First-principles data

formula & symmetry & theory & remark & E$_{form}$ [eV per atom] \\
\hline
tetragonal Ta$_{2}$Co & I4/mcm & GGA-PBEsol & - & -0.27 \\
Sr3Zr3Co2Ni2 & Cm & PET-OMat-S (machine-learned potential) & - & 0.09 \\
trigonal In$_{2}$GaSb$_{3}$ & P3m1 & r²SCAN+D4 & - & -0.20 \\
tetragonal MnNiH$_{4}$ & P4/mmm & GGA-PBEsol & - & -0.04 \\
monoclinic W$_{4}$Mo$_{3}$ & C2/m & r²SCAN & doubtful: it includes the strain energy of another functional's geometry & 0.01 \\
tetragonal CoPdSi$_{4}$ & I4$_{1}$/amd & MACE-MPA-0 (machine-learned potential) & - & -0.33 \\
layered lithium chromium oxide & R$\bar{3}$m & GGA-PBE & not the ground state; doubtful: it includes the strain energy of another functional's geometry & -2.14 \\
orthorhombic MgTa$_{2}$O$_{6}$ (magnesium tantalate) & Cmmm & r²SCAN & doubtful: it includes the strain energy of another functional's geometry & -3.07 \\
hexagonal PtMoS$_{2}$Te$_{2}$ & P$\bar{6}$m2 & DFT-LDA & - & -0.12 \\
monoclinic WSSe & P2/m & rev-vdW-DF2 & - & -0.49 \\
W3GeSi5 & Fmm2 & GGA-PBE & - & -0.25 \\
MnCoSn2 & P2/m & MACE-MPA-0 (machine-learned potential) & - & -0.07 \\